Simulation summary

| formula | space group | case | functional | remark | result |
|---|---|---|---|---|---|
| AlSb (aluminum antimonide) | - | Cd substitutional on Al, Δμ_i = 0 for all elements, relative to the elemental phases | HSE06 | not converged with the cell's size; not checked against measurements | ΔE_f(q = 0) with the Fermi energy at the VBM 1.15 eV |
| YAG (Y3Al5O12) | Ia-3d | Co on Y's site, with the pure elements as reservoirs | HSE06 | a hybrid suits this metal reservoir poorly; not checked against measurements | ΔE_f(q = -2) with the Fermi energy at the VBM 15.72 eV |
| rhombohedral bismuth selenide | R-3m | Pt interstitial defect, under the most favourable growth conditions for the dopant, Δμ_Pt = -0.33 eV relative to the elemental phase | r2SCAN+rVV10 with HSE06 band edges | a lower state may be missing; not checked against measurements | ΔE_f(q = +4) with the Fermi energy at the VBM 0.35 eV; ΔE_f(q = +3) with the Fermi energy at the VBM 0.45 eV; ΔE_f(q = +2) with the Fermi energy at the VBM 0.67 eV; ΔE_f(q = +1) with the Fermi energy at the VBM 1.13 eV; ΔE_f(q = 0) with the Fermi energy at the VBM 1.35 eV; E_form (E_F at midgap) 1.35 eV |
| tetragonal ordered Mg0.5Zn0.5Se | P-4m2 | Sb substitutional on Mg, ordered alloy, elemental reference states for all atomic chemical potentials | HSE06 | not checked against measurements | ΔE_f(q = -1) with the Fermi energy at the VBM 7.16 eV |